HSE12s run on tetragonal YTe₂ [P4/nmm, No. 129], (1 0 0) surface plane, d_slab = 6.6 Å finished: calculated band gap = 0.00 eV
r2SCAN+rVV10 run on trigonal PbMn₂Cl₆ [P-31m, No. 162] finished: largest spin moment on one atom = 4.564 μB
GGA-PBEsol run on cubic Ca₃InO [Pm-3m, No. 221], neutral O monovacancy, 35 atoms per supercell, pure elements as reference finished: formation energy = 6.32 eV
r²SCAN run on Co2Zr3Ge4 [C2/m] finished: density of states within about 0.4 eV of the Fermi level = 0.580 states/eV per atom
GGA-PBEsol run on monoclinic CaO₂ [C2/c, No. 15], (0 1 0) surface plane, d_slab = 8.9 Å finished: surface energy = 1.36 J/m2
HSE06+D3(BJ) run on monoclinic Cu₄Sb₄Se₃STe₄ [Pm, No. 6] (remark: doubtful: it includes the strain energy of another functional's geometry) finished: energy of mixing from CuSbSeTe and CuSbSTe in the R-3m structure = 0.761 meV/atom
HSE06 run on orthorhombic CdSn₂S₃ [Imm2, No. 44], two-dimensional (2D) nanosheet, 1-layer finished: calculated band gap = 1.74 eV
r²SCAN run on tetragonal K₂SCl₄Br₂ [I4/m, No. 87], (1 0 1) surface plane, d_slab = 11.3 Å finished: electron affinity = 4.43 eV
HSE06 run on AuAl [Pnma], (100) surface, 15.5 Å film finished: density of states within about 0.2 eV of the Fermi level = 0.219 states/eV per atom
GGA-PBEsol run on monoclinic CsRbPdSe₂ [C2/m, No. 12] finished: electron effective mass = 0.74 m_e
HISS run on SC16 GaAs [Pa-3], In substituting for Ga, 1 in 16 finished: calculated widest gap near the Fermi level = 0.297 eV, calculated gap between filled and empty levels = 0.297 eV [lab value: undoped GaAs (cubic, F-43m): band gap = 1.42 eV (direct)]
HSEsol run on tetragonal Ni₅SnSe₂ [I4/mmm, No. 139], two-dimensional (2D) nanosheet, thickness of 2 layers finished: work function = 5.11 eV
GGA-PBEsol run on monoclinic Cd₃ZnHg₂O₆ [C2/m, No. 12] finished: formation energy = -0.83 eV/atom
r2SCAN+rVV10 run on CaNi4Sn6 [I-42m] finished: calculated band gap = 0.00 eV
HISS+SOC run on Sc2As [P4/nmm], (101) surface, 13.9 Å film finished: work function = 3.08 eV
vdW-DF-C09 run on tetragonal ScPt₅Zn₄ [P4/mmm, No. 123], (1 1 0) surface plane, d_slab = 4.1 Å (remark: doubtful: it includes the strain energy of another functional's geometry) finished: surface energy = 2.09 J/m2